DFT results

We ran r2SCAN+rVV10//rev-vdW-DF2 on the reaction HCOOH* → CHOH* + O* on Rh(111) precovered with 1.3 acac per nm² (1.57 nm² cell, acac: acetylacetonate) (remark: the same calculation in rev-vdW-DF2 missed its lab check on clean surfaces' barriers; the barrier may be too high, as the path starts above the reactants' lowest state; any barrier to entering the layer is left out; the slab's lower magnetic state isn't used) and found that its energy of the transition state relative to the gas-phase reactant is 0.01 eV.

When an O atom (bonded to 3 In and 1 Zn; 2.66 Å from the defect) at an O vacancy with one H 4.4 Å away (charge +1; as H on metal; the missing O was bonded to 2 Ga and 1 Zn; the metals nearest to the vacant site are Ga at 1.8 Å, Ga at 2.0 Å, Zn at 2.7 Å, Zn at 2.9 Å and Zn at 3.2 Å) in a-InGaZnO4 model prepared by cooling at 3 K/ps is calculated with r²SCAN (remark: such values missed their lab check; a learned potential made the glass), the quadrupole coupling C_Q of ¹⁷O is -1.46 MHz and the field-gradient asymmetry η is 0.47.

We ran r2SCAN+rVV10 on one Ca atom on substrate-free monolayer 1H-MoSe2 with one vacant Mo site (as-landed position, N_sheet = 80 with PBC) and found that its highest filled level relative to the vacuum (on the atom's side) is -4.49 eV and its lowest empty level relative to the vacuum (on the atom's side) is -4.12 eV.

We ran ωB97M-V/SMD//B3LYP-D4 on the aqueous oxidation of the In-P bond of In(OH)2(H2O)-PH2 (a cluster model of InP) by HO2⁻ (3 further explicit waters, etchant at 1 mol/L, multistep oxidation) (remark: this method missed its lab check; includes the metal's uptake of water; the metal may hold too few waters) and found that its electronic energy of the third transition state relative to the separated reactants (In-P breaks and H transfer) is -379.3 kJ/mol.

We ran r2SCAN+rVV10 with HSE06 band edges on Cd on Sb's site in rhombohedral Sb2Te3 [R-3m] (in the growth that favours it most, with chemical potentials relative to the elements of -1.03 eV for Cd and -0.33 eV for Sb) (remark: an unsure finite-size correction; not checked against measurements) and found that its formation energy with Fermi level at valence band top (charge -1) is 0.16 eV and its formation energy with Fermi level in mid gap is -0.06 eV.

We ran HISS on Si-on-Al substitutional defect near the amorphous Al2O3/amorphous SiO2 heterointerface (1.7 Å into the amorphous Al2O3 from interface 2, at a site bonded to 4 O, Fermi level at the VBM of amorphous Al2O3, against Si and fcc Al) (remark: one site in one model; includes a wider rearrangement of the stack; not converged with the cell's size; a hybrid's energy for a metal is a doubtful reference; not checked against measurements) and found that its formation energy (charge +1) is -2.69 eV.

When monoclinic (P21/c) Hf0.5Zr0.5O2 with Ga on 6.25% of the cation sites and P on 6.25% of the cation sites (stress-free, one quasi-random Hf14Zr14Ga2P2O64 cell) is calculated with r2SCAN+rVV10 (remark: not checked against measurements), the shortest edge of the pseudocubic cell is 5.089 Å, the middle edge of the pseudocubic cell is 5.143 Å and the longest edge of the pseudocubic cell is 5.347 Å.

We ran ωB97M-V//ωB97X-D3(BJ) on a reaction intermediate of BBr3 + BCl3 → BBr2Cl + BBrCl2 (ligand exchange, gas phase) (singlet state, after bond formation but before bond cleavage) (remark: not checked against measurements) and found that its enthalpy at 298 K relative to the separated reactants is 57.4 kJ/mol.

When a nearest-neighbor N_O–Si_Hf pair in hafnon (hafnium(IV) silicate) (charge +3, atom: O with 1 N at 1.46 Å, 1 Si at 1.74 Å and 1 Hf at 2.28 Å, 1.5 Å from the defect) is calculated with r²SCAN, the Bader charge of O (ground state) is -1.03 e and the change in the Bader charge of O (from the perfect crystal) is 0.45 e.

When the band of the Hf-N stretch of NH2 bonded to Hf (mixed with the motion of the slab's own bonds; one mode per cell) at the reacting site after the step O-HfCl3* + NH3 → O-HfCl2(NH2)* + HCl (earlier: HfCl4 binds at O-H and loses Cl as HCl) on α-cristobalite SiO2(101) with 4.9 single silanols per nm² (1.6 nm² cell) is calculated with r2SCAN+rVV10 (remark: such values missed their lab check in r2SCAN+rVV10; the product may have lower forms; less sure, as it couples to atoms that were held), the harmonic wavenumber is 591 cm-1.

When perovskite SrZrO3 with 1 In for Zr and 1 Nb for Zr in 8 formula units (lowest arrangement found, stress-free, space group P-1, pseudocubic axes a ≤ b ≤ c, single domain at 0 K and fixed strain) is calculated with LDA (remark: the same calculation in r2SCAN+rVV10 missed its lab check), the mean static permittivity is 35.7, the static permittivity along a is 39.8, the static permittivity along b is 37.4 and the static permittivity along c is 29.9.

When the Mo(321) step surface with an atomic N adlayer (θ_N = 10.8 atoms/nm²) is calculated with rev-vdW-DF2 (remark: this method missed its lab check on pure metals), the mean adsorption energy per N atom (N taken from gaseous NH3 minus 3/2 H2, negative if exothermic) is -0.73 eV.

We ran RPBE on a single Au atom adsorbed on Hf(0001) (remark: the same calculation in r2SCAN+rVV10 missed its lab check on metal adatoms; the slab's magnetism may be an artefact) and found that its adsorption energy from the free atom (negative if bound) is -3.906 eV.

We ran r2SCAN+rVV10 on GaN (wurtzite), Mg content 16.7% and Ti content 16.7% of cation sites ((0001)-oriented film at -2% biaxial strain, single Ga32Mg8Ti8N48 special quasirandom structure, lowest unconstrained polarization-switching path found for 48 formula units) and found that its volume per cation site (at the transition state) is 23.25 Å³, its c/a ratio (at the transition state) is 1.695 and its calculated band gap (at the transition state) is 1.93 eV.

When Dy-doped wurtzite GaN with Dy on 4.17% of cation sites (zero stress, single Ga46Dy2N48 SQS, lowest-energy unconstrained switching path found, 48 f.u. reversed) is calculated with r2SCAN+rVV10 (remark: 4f levels left out), the volume per cation site (at the transition state) is 23.70 Å³, the c/a ratio (at the transition state) is 1.653 and the calculated band gap (at the transition state) is 2.16 eV.

We ran r²SCAN on silver diffusion via vacancies in Ni2Al3 [No. 164] (substituting for Al, as a complex with a vacant Al site) and found that its Bader charge of Ag (at the transition state) is -0.67 e, its magnetic moment of Ag (at the transition state) is 0 μB, its relaxation volume (at the transition state) is 1.5 Å³, its shortest Ag-Ni distance (at the transition state) is 2.53 Å and its shortest Ag-Al distance (at the transition state) is 2.67 Å.

When the transition state of the gas-phase reaction HfCp2Cl2 + cyclo[CH2SiH2CH2SiH2] → Hf(CH2SiH2CH2SiH2(cyclo[CHCHCHCHCH]))CpCl2 (singlet path; second reactant: a molecular model of a carbosilane ring of two Si; surface modeled: a low-k organosilicate) is calculated with ωB97X-D3(BJ) (remark: another of the model's groups binds in the highest saddle, which may lie too low), the Hf-Si Mayer bond order (additional bond between the two reactants) is 0.31, the C-Si distance (additional bond between the two reactants) is 2.39 Å, the C-Si Mayer bond order (additional bond between the two reactants) is 0.30 and the total Hirshfeld charge on the first reactant's atoms is -0.01 e.

When a Si dangling bond (backed by three C) with P in place of the Si near the interface of nitrided SiO2 on the polar faces of 4H-SiC (0.7 Å into the 4H-SiC from interface 1, the Si face, (0001), of 4H-SiC against nitrided SiO2) is calculated with HSE06 (remark: one site in one model), the net spin moment (charge state +1) is 1 μB, the length of the P atom's shortest bond, to C (charge state +1) is 1.807 Å, the intrinsic atomic orbital (IAO) charge of the P atom (charge state +1) is 0.97 e and the largest Hirshfeld spin of one atom, on P (charge state +1) is 0.52 μB.

We ran RPBE on beryllium monoxide [No. 186] (WZ, [2-1-10] tension, other σij = 0) (remark: the same calculation in r2SCAN missed its lab check; in r2SCAN an instability sets in before the peak) and found that its ideal tensile strength (first peak of the true stress) is 40.0 GPa.

When an O atom (bonded to 3 Hf at 2.03 to 2.18 Å; 3.8 Å from the defect's centre; 3.9 Å into the amorphous HfO2 from the interface) at an O vacancy (charge -2; 0.5 Å into the amorphous HfO2 from the interface) in a stack of amorphous HfO2 film on amorphous Al2O3 is calculated with PBEsol ΔSCF on HSE06 geometries (remark: atoms' shifts narrowly missed their lab check; one small model of the interface; includes a wider rearrangement of the stack), the core-level O 1s binding-energy shift (relative to the mean line inside the amorphous HfO2 without the defect) is -0.37 eV, the initial-state part of the O 1s shift (relative to the mean line inside the amorphous HfO2 without the defect) is -0.19 eV and the final-state (screening) part of the O 1s shift (relative to the mean line inside the amorphous HfO2 without the defect) is -0.18 eV.

We ran r²SCAN on Zn_i in wolfram [No. 223] (remark: not checked against measurements) and found that its solution energy (against bulk Zn) is 6.85 eV.

We ran r²SCAN on a Ga atom (bonded to 4 O and 1 H; to 5 O without the defect; 1.98 Å from the defect) at an O vacancy holding two H (charge 0; as two H on metals; the missing O was bonded to 3 Ga; nearest metals Ga at 1.7 Å, Ga at 2.1 Å, Ga at 2.9 Å, Ga at 3.2 Å and Ga at 3.5 Å) in Ga2O3 (amorphous) (remark: not checked against measurements; a learned potential made the glass; with the core hole its sign may differ) and found that its initial-state Ga 1s binding-energy shift (relative to its element's mean in the defect-free film) is 0.59 eV and its initial-state Ga 1s binding-energy shift (relative to the same atom without the defect) is 0.55 eV.

When the reaction CH3OH* → CH3* + OH* on Ru(0001) precovered with 1.3 dmbd per nm² (1.59 nm² cell, dmbd: 2,3-dimethylbutadiene) is calculated with harmonic transition-state theory on rev-vdW-DF2 (remark: this method missed its lab check on clean surfaces' barriers; only an estimate, as no saddle converged), the log10 of the forward rate constant in s⁻¹ (200 °C) is 1.5, the log10 of the forward rate constant in s⁻¹ (300 °C) is 3.5, the log10 of the forward rate constant in s⁻¹ (400 °C) is 4.9, the log10 of the backward rate constant in s⁻¹ (300 °C, per site at unit coverages) is -4.6 and the log10 of the reaction probability per collision from the gas (300 °C, if the layer doesn't block it) is -7.5.

When a free-standing (100) film of 6 cation layers cut from antipolar orthorhombic (Pbca) HfO2 (indexed on a 10.0 × 5.2 × 5.0 Å cell, bare) is calculated with one-shot HSE06 on r2SCAN+rVV10 orbitals and geometries (remark: not checked against measurements; it may have no barrier to the lower form; only metastable), the surface energy (mean of both faces) is 1.96 J/m2 and the energy relative to the bulk monoclinic (P21/c) phase is 592.4 meV per cation.